First-principles data

## gas-phase dissociative electron attachment e⁻ + Hf(OEt) → Hf + OEt⁻
ωB97M-V//ωB97X-D3(BJ) results
remark: not checked against measurements; an atom's spin-orbit lowering may be too small
0 K thermochemical limit for the reaction: 3.58 eV

## reaction between surface-bound PtCl₂(CO)₂ and SiCl₃ yielding PtCl(CO)₂ and SiCl₄ adsorbates on the Si-terminated (011) face of PtSi (axes chosen so that b < a < c)
harmonic transition-state theory on r2SCAN+rVV10//rev-vdW-DF2 results
remark: the same calculation in rev-vdW-DF2 missed its lab check on barriers; a pose with a barely broken bond is lower; further bonds break past the saddle
lg(kf/s⁻¹) at 200 °C, site-normalised, unit coverages: 7.6
lg(kf/s⁻¹) at 300 °C, site-normalised, unit coverages: 8.5
lg(kf/s⁻¹) at 400 °C, site-normalised, unit coverages: 9.1

## Si₃Ge (P-4m2) doped with arsenic to 7.5×10²⁰ cm⁻³ (2.08% of the silicon sites), ordered alloy, periodic array of neutral dopants, site beside 2 Si and 2 Ge, at the undoped r2SCAN lattice, site symmetry mm2, no spin-orbit coupling
HSE06 on r2SCAN geometries results
remark: this method missed its lab check; another form is close in energy, and other methods may prefer it; the sampled k-points may miss some valleys
optical effective mass of the undoped host with the same number of electrons added in a jellium background: 0.428 m_e
intraband plasma frequency of the pure host at equal electron doping with a homogeneous neutralizing background: 1.56 eV

## amorphous phase of InGaZnO₄ (270 K/ps quench), In atom (bonded to 5 O; 3.71 Å from the defect) at interstitial H (charge +1; as a hydroxyl; nearest metals Ga at 2.5 Å, In at 2.7 Å, Zn at 3.0 Å, In at 3.2 Å and Ga at 3.6 Å)
LAK on r2SCAN geometries results
remark: such values missed their lab check, which had only other elements; a learned potential made the glass
¹¹⁵In quadrupolar coupling constant C_Q: -167 MHz

## gaseous BHI2⁺, doublet, rearranged, cation of: diiodoborane
ωB97X-D3(BJ) results
B partial atomic charge (Hirshfeld): 0.16 e
H partial atomic charge (Hirshfeld): 0.01 e
q_Hirshfeld per I atom: 0.41 e
spin population (Hirshfeld) of the boron atom: 0.01
spin population (Hirshfeld) of the hydrogen atom: 0.00
spin population (Hirshfeld) of each iodine atom: 0.49

## aqueous species Ru(C₆H₅O₇)(OH)(H₂O)₂⁻, octahedral, doublet, ligand bound by 1 alcohol O and 2 carboxyl O, protonated at carboxyl O; ligand, in any protonation state: citrate
B3LYP-D4/C-PCM with no outer waters results
highest harmonic vibrational frequency: 3808 cm⁻¹

## Mo–Cs pair (neutral atoms, isolated), lowest-energy spin-unrestricted solution found
scalar-relativistic ωB97M-V results
remark: unlike r2SCAN's
net number of unpaired spins at a separation of 1.2 Å: 1

## SiF₄ on the 2×1 reconstructed Si(100) surface terminated by one F per dimer atom, adsorbed as the whole molecule, 0.85 per square nanometre
HSE06-D3//r2SCAN+rVV10 results
remark: not checked against measurements
ΔE_ads (negative means binding): -0.34 eV

## gaseous InH2(NEt2), name: (diethylamido)dihydridoindium
CCSD(T)//ωB97X-D3(BJ) results
remark: not checked against measurements
vertical ionization potential: 7.85 eV
adiabatic ionization energy: 7.26 eV
EA (adiabatic): 0.46 eV
VDE (anion): 1.16 eV

## Cl_i in an a-HfO₂ stack between TiN(001) electrodes with 5.2 O/nm² in excess, 2.3 Å from the terminating plane of the electrode at interface 1, density per area 8.6×10¹³ cm⁻²
DFT-r2SCAN results
remark: one site in one model; the defect moves or rebonds away from this site; includes a wider rearrangement of the stack; not checked against measurements
formation energy at the metal gate Fermi level, chemical potential from Cl₂ molecules: 0.33 eV

## β-Si₃N₄(0001) with 6.0 NH₂/nm² and 6.0 NH/nm², band of the scissor of NH2 bonded to Si (2 modes per cell) at the reacting site before the step N-H* + SiMe3Cl → N-SiMe2Cl* + CH4, 1.5 nm² per periodic cell
DFT-PBEsol results
remark: such values missed their lab check in r2SCAN+rVV10
harmonic vibrational frequency (intensity-weighted average): 1441 cm⁻¹

## CO adsorbed on hydroxylated monoclinic ZrO2(-111), with 4.5 bridging OH per nm², coverage 0.75 per nm², intact
r2SCAN+rVV10 results
sum of the net atomic Bader charges over the adsorbate: -0.01 e
adsorbate-induced shift of the vacuum level: -0.08 eV

## B32 lithium aluminide
LAK results
remark: not checked against measurements
resistivity–mean free path product, constant-λ approximation: 53.6 ×10⁻¹⁶ Ω m²

## D022 Al3Ti(112) with one adsorbed O atom per cell, 110 Å² surface cell
PBEsol + Boltzmann transport results
remark: the same calculation in r2SCAN missed its lab check on pure metals
complement of the specularity parameter, 1 - p (0 for specular scattering): 0.818
(ρ_film − ρ0)·t/2 for a thick film with two identical surfaces, averaged over current directions: 20.63 μΩ cm nm
resistivity size-effect coefficient per surface, Δρ × t, thick-film limit, transport along [111̄]: 23.45 μΩ cm nm
resistivity size-effect coefficient per surface, Δρ × t, thick-film limit, transport along [11̄0]: 17.82 μΩ cm nm
per-defect diffuse scattering cross section: 11.4 Å²
increase in ρt over the clean surface, normalized to 1 defect per nm²: 2.89 μΩ cm nm

## non-crystalline sp² BN, one He atom
transition-state theory on PBE0-D3(BJ) on r2SCAN+rVV10 geometries results
remark: not checked against measurements; the glass is a bond-switching model; uncertain by an order of magnitude or more; a real film may be far more permeable
log10 of the permeability coefficient in mol/(m·s·Pa) at infinite dilution and 25 °C, median over 5 simulation cells: -31.3
log10 of the permeability coefficient in mol/(m·s·Pa) at infinite dilution and 200 °C, median over 5 simulation cells: -24.7
log10 of the permeability coefficient in mol/(m·s·Pa) at infinite dilution and 400 °C, median over 5 simulation cells: -21.3

## the gas-phase dissociative electron attachment e⁻ + AsH2(SiMe3) → AsH2 + SiMe3⁻
CCSD(T)//ωB97X-D3(BJ) results
remark: not checked against measurements
0 K thermochemical limit for the reaction: 2.01 eV

## gaseous HfF4(OH2), name: aquatetrafluorohafnium
ωB97M-V//ωB97X-D3(BJ) results
remark: DFT may falsely share the charge between the ion's pieces
energy change of the cation on relaxation from the neutral geometry (cation consists of weakly bound fragments): -1.71 eV

## gas-phase dissociative ionization e⁻ + ZnEt(NHtBu) → Zn(NHtBu) + C2H5⁺ + 2 e⁻
B2GP-PLYP-D3(BJ)//ωB97X-D3(BJ) results
remark: not checked against measurements
0 K thermochemical limit for the reaction: 11.02 eV

## gaseous P2H4⁺, doublet, cation of: diphosphane
ωB97X-D3(BJ) results
Hirshfeld partial charge of each PH₂ moiety: 0.50 e
ρ_spin per PH₂ group (Hirshfeld): 0.50

## amorphous SiO₂ with 4.1 F/nm², etch step (*O)2SiF2 + F(g) → (*O)SiF3 + *O• (F• breaking the Si-O back bond, from the Si side), initial Si site coordination: 2 F at 1.56/1.58 Å + 2 O at 1.60/1.61 Å, A_cell = 1.45 nm²
r2SCAN+rVV10 results
remark: one patch of a glass that a learned potential made; one site of one small amorphous model; the saddle covers only a later part of the step; the surface is metastable, as it has a lower form
QTAIM charge of the reacting O atom in the transition state: -1.08 e
QTAIM charge of the reacting Si atom in the transition state: 3.39 e
QTAIM charge of the reacting F atom in the transition state: -0.84 e

## aqueous conversion of [Bi(HO2)2(H2O2)(OH)] (distorted seesaw, singlet, ligand bound by 2 O and 1 OH, protonated at O ×3 and coordinated O) to [Bi(HO2)2(H2O2)(OH)(H2O)] (square pyramidal, singlet, ligand bound by 2 O and 1 OH, protonated at O ×3 and coordinated O), balanced by liquid water; ligand, in any protonation state: peroxide
LC-ωPBE-D3(BJ)/SMD//B3LYP-D4 with no outer waters results
remark: not checked against measurements
standard Gibbs energy difference (products − reactants) at 25 °C: 17.7 kJ/mol

## La-substituted polar orthorhombic HfO₂ with La on 12.5% of cation sites and 3.12% of the O sites vacant to compensate it, zero external stress, random alloy modelled by one Hf₂₈La₄O₆₂ SQS
r2SCAN+rVV10 results
effective coordination number of lanthanum: 7.4
d_mean(La), bond length: 2.442 Å
effective coordination number of hafnium: 6.4
d_mean(Hf), bond length: 2.124 Å
effective coordination number of oxygen: 3.2
d_mean(O), bond length: 2.137 Å

## 4H-carborundum, platinum atom occupying a carbon lattice site, 4H stacking, uncharged defect on the k site of the C sublattice, mean over directions
HSE06 (partly with r2SCAN force constants) + T-matrix and Boltzmann transport results
remark: the same calculation in r2SCAN missed its lab check; from a small supercell, whose images affect the defect strongly
concentration of defects at which the phonon thermal conductivity at 300 K falls by 10%: 1e+18 per cm³
concentration of defects at which the phonon thermal conductivity at 300 K falls by 50%: 2.1e+19 per cm³

## amorphous HfO2 with 6.7 F per nm², top Hf atom (originally bonded to 5 F and 1 O) carrying 3 OCH3 (the surface has 3 F fewer), 1.19 nm² cell
r2SCAN+rVV10 results
remark: one patch of a glass that a learned potential made; the surface is metastable, as it has a lower form
Bader charge on Hf: 2.76 e
total net charge on the ligands (Bader): -1.97 e
outward atomic displacement of Hf: 0.24 Å
shortest hafnium–surface bond length: 1.97 Å
number of remaining Hf–surface bonds: 3

## cubic aluminium in Fm3̄m, H-S pair, with H interstitial and S substituting off-center for Al,, supercell size: 108 sites
PBEsol on rescaled r2SCAN geometries results
remark: not checked against measurements; takes r2SCAN's k-mesh correction, which is too large for this functional; may include binding to the vacancy beside S
Eb of the most stable configuration found (Eb > 0 for attraction): 0.292 eV

## reaction Al(acac)(CH3)2* → Al(acac)(CH3)* + CH3* on Al/Co-terminated CoAl(110), acac: acetylacetonate
harmonic transition-state theory on r2SCAN+rVV10//rev-vdW-DF2 results
remark: the same calculation in rev-vdW-DF2 missed its lab check on barriers; the program warned about an electronic state; the slab's lower magnetic state isn't used
200 °C forward rate constant, log10(k/s⁻¹): 9.7
300 °C forward rate constant, log10(k/s⁻¹): 10.4
400 °C forward rate constant, log10(k/s⁻¹): 10.9
log10 kb (s⁻¹ per site, unit coverages) at 300 °C: 6.1
log10 of the reactive sticking probability at 300 °C: 0.0

## otherwise H-terminated GaN(0001), reaction SiH2(g) + NH2* → NH(SiH3)* (insertion in a surface bond) at a surface Ga atom, θ_H = 0.75 ML, neighbouring Ga site occupied by H, cell area 1.05 nm²
ωB97M-V//r2SCAN+rVV10 results
remark: not checked against measurements; a higher saddle may lie on the way; a structure isn't fully relaxed; the surface rearranged as it relaxed
energy of the transition state above the separated reactants: -0.26 eV

## a-MoO₃ with 4.1 OH/nm² (Mo native oxide model), reaction O-H* + Hf(NO3)4 → O-Hf(NO3)3* + HNO3, surface cell area 1.46 nm², p = 10 Pa
transition-state theory on optB88-vdW//r2SCAN+rVV10 results
remark: r2SCAN+rVV10 missed its lab check on sticking probabilities; a structure isn't fully relaxed; one patch of a glass that a learned potential made
log10 of the net rate per site in s⁻¹ at 150 °C, for this reaction in the absence of competing ones: 4.1
log10 of the net rate per site in s⁻¹ at 250 °C, for this reaction in the absence of competing ones: 4.0
log10 of the net rate per site in s⁻¹ at 350 °C, for this reaction in the absence of competing ones: 4.0
log10 of the net rate per site in s⁻¹ at 450 °C, for this reaction in the absence of competing ones: 3.7

## gas-phase dissociation InMeF(dmp)⁻ (rearranged) → InMe(dmp)⁻ + F, dmp: 3-dimethylaminopropyl
ωB97M-V//ωB97X-D3(BJ) results
remark: not checked against measurements; the ion is at best metastable; a dipole-bound anion wouldn't show in this basis
fragmentation energy at 0 K: 4.48 eV

## bulk AgCl in Fm-3m, etch reaction AgCl(s) + CF3COOH(g) → Ag(CF3COO)(g) + HCl(g)
rev-vdW-DF2//r2SCAN+rVV10 results
remark: only r2SCAN+rVV10 has a lab check's verdict
net reaction energy per atom removed: 2.51 eV

## gadolinium- and silicon-doped Pca2_1 ZrO₂ with the two dopants on 6.25% and 3.12% of the cation sites respectively and 1.56% of the O sites vacant for charge compensation, zero external stress, random alloy modelled by one Zr₂₉Gd₂SiO₆₃ SQS
r2SCAN+rVV10 results
remark: not checked against measurements
a-axis length: 5.274 Å
b-axis lattice parameter: 5.084 Å
lattice constant c: 5.109 Å

## wurtzite Al₀.₈₃Sc₀.₁₇N doped with 8.33% In on the cation sites, zero external stress, random alloy modelled by one Al₃₆Sc₈In₄N₄₈ SQS
DFT-PBEsol results
remark: the same calculation in HSE06 missed its lab check
calculated energy band gap (counting any defect levels): 3.2 eV